Calculated properties

Calculations on a surface Ti atom (bonded to 5 N, and to O of the adsorbate; level with the adsorbate-free surface's top heavy atom; one of 2 alike) beside reacted HCOOH (split into CHO2 (on Ti) and H (on N)) on clean (100)-oriented TiN surface (coverage = 0.86/nm2) with r2SCAN ΔSCF on r2SCAN+rVV10 geometries (remark: its lab check passed, but had no case like this; its calibration, in a metal, may not carry over; other products may be lower) yield a core-level Ti 2p3/2 binding energy (from the Fermi level, calibrated to one measured line) of 454.98 eV.
With r2SCAN ΔSCF on r2SCAN+rVV10 geometries, we obtain for a surface Ti atom (bonded to 8 Si, and to S of the adsorbate; level with the adsorbate-free surface's top heavy atom) beside intact adsorbed BuSH on clean C54-TiSi2(001) slab (coverage = 0.64/nm2) (remark: its lab check passed, but had no case like this; the thin slab distorts; the surface is metastable, as it has a lower form; its calibration, in a metal, may not carry over) a core-level Ti 2p3/2 binding energy (from the Fermi level, calibrated to one measured line) of 453.86 eV.